Simulation summary

vacuum-separated HfO₂ (001) slab containing 6 cation planes and constructed from the non-centrosymmetric orthorhombic structure (space group Pca2_1), P along c, adsorption of 1 OH⁻ on the P+ surface and 1 H⁺ on the P− surface per 26 Å² | LDA on r2SCAN+rVV10 geometries (remark: not checked against measurements) | surface energy (mean of both faces, relative to the crystal and free H2O at 0 K) 1.4 J/m² | energy relative to the bulk monoclinic (P21/c) phase and free H2O at 0 K 421.1 meV per cation | energy of the crystal that it was cut from relative to the bulk monoclinic (P21/c) phase 48.6 meV per cation